DFT results

- formation of Al(CH3)2* and H* from AlH(CH3)2* on the Al/Ir-terminated IrAl(110) slab with CH3 preadsorbed at a surface density of 7.8 nm⁻², 1.02 nm² cell: rev-vdW-DF2 (remark: the surface itself rearranges; the layer rearranges into a higher form than its reference, and a lower one may exist) Al-H bond length in the transition state (breaking bond) 2.46 Å, magnitude of the imaginary vibrational wavenumber at the saddle point, slab kept rigid 456 cm⁻¹, q_ads(TS), net Bader charge 0.74 e, ΔE_ZPE‡ for the forward reaction 0.03 eV
- cleavage of hydrogen from surface-bound AlH(CH3)2Cl, with Al(CH3)2Cl and H both staying adsorbed, on NiAl(100) terminated by aluminum: rev-vdW-DF2 Al-H bond length in the transition state (breaking bond) 1.87 Å, magnitude of the imaginary vibrational wavenumber at the saddle point, slab kept rigid 422 cm⁻¹, q_ads(TS), net Bader charge -1.39 e, ΔE_ZPE‡ for the forward reaction -0.08 eV
- reaction AlH2(dmap)* → AlH(dmap)* + H* on Al-terminated Ni2Al3(10-11), dmap: 1-dimethylamino-2-propoxide: rev-vdW-DF2 Al-H bond length in the transition state (breaking bond) 2.82 Å, magnitude of the imaginary vibrational wavenumber at the saddle point, slab kept rigid 347 cm⁻¹, q_ads(TS), net Bader charge -0.98 e, ΔE_ZPE‡ for the forward reaction -0.09 eV
- H abstraction from adsorbed AlH3(N(CH3)3) to give adsorbed AlH2(N(CH3)3) and adsorbed H on Rh(111) with 11.9 Al nm⁻² preadsorbed, 1.01 nm² cell: rev-vdW-DF2 (remark: the barrier may be too high, as the path starts above the reactants' lowest state; the surface itself rearranges; the layer rearranges into a higher form than its reference, and a lower one may exist; the search may have missed a lower arrangement of the layer) Al-H bond length in the transition state (breaking bond) 2.60 Å, magnitude of the imaginary vibrational wavenumber at the saddle point, slab kept rigid 373 cm⁻¹, q_ads(TS), net Bader charge -0.04 e, ΔE_ZPE‡ for the forward reaction -0.02 eV